Compound; Symmetry; Theory; Optical dielectric constant (real part, 633 nm); Imaginary part of the relative permittivity at 633 nm
Zr3InS; Cmcm; DFT (r2SCAN); 1.3; 19
Sr2AgGeSi2; Fmmm; DFT (r2SCAN); 14; 13
AgGaAl2; R-3m; DFT (r2SCAN); -24; 38
ThCr2Si2-type YIr2Si2; -; DFT (r2SCAN); 3.4; 15
Sr3Rh4Al12; P63/mmc; DFT (r2SCAN); 9.6; 15
CaCuIn6; P4/mmm; DFT (r2SCAN); -14; 30
tetragonal BaCuAl6; P4/mmm; DFT (r2SCAN); 6.6; 28
LaCoZn2Ga; P4/mmm; DFT (r2SCAN); 6.5; 21